GaAl2Sb3 (space group I-4m2), +1% uniaxial strain along [001] by MACE-MPA-0 (machine-learned potential) -> volume 30 Å³/atom